crystal & symmetry & case & functional & remark & result \\
\hline
YAsO & Imm2, No. 44 & (1 0 0) facet, t$_{film}$ = 9.8 Å & r2SCAN meta-GGA & doubtful: the cell's symmetry or starting geometry may have kept it from a lower structure & surface energy γ 1.01 J/m² \\
TaRhNi$_2$ & Amm2, No. 38 & neutral carbon interstitial defect (C$_{i}$), 32 atoms per supercell & DFT (PBEsol) & - & electronic DOS in a window of about ±0.4 eV centered on the Fermi energy 0.526 states/eV per atom \\
LaNi2In & P63/mmc & (10-10) surface, 11.5 Å film & GAM & - & work function φ 3.22 eV \\
wolframite-type ferrous molybdate & - & (1 1 0) facet, t$_{film}$ = 3.6 Å & optB86b-vdW+SOC & - & magnetic moment per atom 0.67 μB per atom \\